Computed values

formula & symmetry & system & method & remark & result \\
\hline
WC-type NbN & P-6m2 & - & DFT-LDA & - & near-Fermi-level density of states (DOS, window half-width ≈ 0.2 eV) 0.131 states/eV per atom \\
rhombohedral YB & R$\bar{3}$m, no. 166 & - & r2SCAN+rVV10 & - & near-Fermi-level density of states (DOS, window half-width ≈ 0.2 eV) 0.777 states/eV per atom; Fermi velocity averaged over the Fermi surface 3.344 10⁵ m/s \\
cubic Mn$_{2}$FeSi & F$\bar{4}$3m, no. 216 & - & OFR2 & not the ground state; doubtful & near-Fermi-level density of states (DOS, window half-width ≈ 0.2 eV) 0.342 states/eV per atom; Fermi velocity averaged over the Fermi surface 1.671 10⁵ m/s; spin polarisation near the Fermi level 68.22 %; maximum site-projected spin moment 2.280 μB \\
tetragonal TiMoAu & P4/nmm, no. 129 & cell parameters taken from TiNbAu & GGA-PBEsol & - & near-Fermi-level density of states (DOS, window half-width ≈ 0.2 eV) 0.581 states/eV per atom; Drude plasma energy ħω_p averaged over directions 3.916 eV; unscreened plasma energy in the basal plane 4.102 eV; ω$_{p}$ ∥ c 3.514 eV; bulk resistivity × MFP, directional mean 14.06 10⁻¹⁶ Ω m²; ρλ figure of merit for basal-plane transport 13.10 10⁻¹⁶ Ω m² \\
tetragonal Cu$_{3}$SbTe$_{4}$ & I$\bar{4}$2m, no. 121 & - & BEEF-vdW & - & near-Fermi-level density of states (DOS, window half-width ≈ 0.2 eV) 0.415 states/eV per atom \\
tetragonal NbGe$_{2}$ & I4/mmm, no. 139 & cell parameters taken from WGe$_{2}$ & DFT-LDA & - & near-Fermi-level density of states (DOS, window half-width ≈ 0.2 eV) 0.302 states/eV per atom; Fermi velocity averaged over the Fermi surface 7.025 10⁵ m/s \\
orthorhombic Zr$_{2}$BC & Amm2, no. 38 & - & rev-vdW-DF2 & - & near-Fermi-level density of states (DOS, window half-width ≈ 0.2 eV) 0.462 states/eV per atom; Fermi velocity averaged over the Fermi surface 4.023 10⁵ m/s \\
cubic Ta$_{6}$NiPt & Pm$\bar{3}$, no. 200 & - & M06-SX & - & near-Fermi-level density of states (DOS, window half-width ≈ 0.2 eV) 0.459 states/eV per atom \\
Sn3Si7 & I-4m2 & at 1 GPa & LAK & - & near-Fermi-level density of states (DOS, window half-width ≈ 0.2 eV) 0.087 states/eV per atom \\
Hf3Si2 & P4/mbm & +1% biaxial strain in the (001) plane, other dimensions held & DFT-LDA & - & near-Fermi-level density of states (DOS, window half-width ≈ 0.2 eV) 0.743 states/eV per atom \\
Y2C electride & R-3m & - & HSE & - & near-Fermi-level density of states (DOS, window half-width ≈ 0.2 eV) 0.590 states/eV per atom; Fermi velocity averaged over the Fermi surface 2.274 10⁵ m/s \\
Ti3HfC2N2 & Cmmm & - & HSE & - & near-Fermi-level density of states (DOS, window half-width ≈ 0.2 eV) 0.270 states/eV per atom \\
tetragonal PdAgAl$_{2}$ & P4/mmm, no. 123 & - & HSEsol & - & near-Fermi-level density of states (DOS, window half-width ≈ 0.2 eV) 0.169 states/eV per atom; Fermi velocity averaged over the Fermi surface 13.11 10⁵ m/s \\
SrMgPtGe2 & I-4m2 & - & r²SCAN & - & near-Fermi-level density of states (DOS, window half-width ≈ 0.2 eV) 0.312 states/eV per atom; Drude plasma energy ħω_p averaged over directions 4.221 eV; unscreened plasma energy in the basal plane 4.427 eV; ω$_{p}$ ∥ c 3.776 eV; bulk resistivity × MFP, directional mean 19.90 10⁻¹⁶ Ω m²; ρλ figure of merit for basal-plane transport 18.38 10⁻¹⁶ Ω m² \\
cubic TiIrRhGa & F$\bar{4}$3m, no. 216 & - & MS0 & - & near-Fermi-level density of states (DOS, window half-width ≈ 0.2 eV) 0.953 states/eV per atom; Fermi velocity averaged over the Fermi surface 2.286 10⁵ m/s \\
layered LiMoO$_{2}$ & R$\bar{3}$m, no. 166 & under an applied pressure of 4 GPa & GGA-PBEsol & - & near-Fermi-level density of states (DOS, window half-width ≈ 0.2 eV) 0.235 states/eV per atom; Fermi velocity averaged over the Fermi surface 6.703 10⁵ m/s \\